magnesium monoxide (MgO), (Al(Mg)–F(O)) defect complex, q = 0; r2SCAN; Bader charge of Mg (mean over 2 atoms 2.2 Å from the defect's centre): 1.67 e; Bader charge of Mg (mean over 2 atoms 2.3 Å from the defect's centre): 1.66 e; Bader charge of O (mean over 2 atoms 2.5 Å from the defect's centre): -1.71 e; Bader charge of O (mean over 2 atoms 2.7 Å from the defect's centre): -1.72 e; Bader charge of Mg (one atom 3.2 Å from the defect's centre): 1.65 e; Bader charge of O (one atom 3.3 Å from the defect's centre): -1.70 e
m-hafnium(IV) oxide, (Mg(Hf)–Li(i)) defect complex, charge -1, atom: Mg with 6 O at 2.01 to 2.31 Å and 1 Li at 2.30 Å, part of the defect; r2SCAN; Bader charge of Mg (ground state): 1.69 e
iridium monosilicide (IrSi) [Pnma], Mg(Si) center; r2SCAN; Bader charge of Mg: 1.60 e; magnetic moment of Mg: 0 μB; relaxation volume: 4.2 Å³; shortest Mg-Ir distance: 2.59 Å; shortest Mg-Si distance: 2.74 Å
boron nitride (BN) [F-43m], (C(B)–Mg(B)) defect complex, charge 0, atom: Mg with 4 N at 1.81 to 1.84 Å, part of the defect; r2SCAN; Bader charge of Mg (ground state): 1.55 e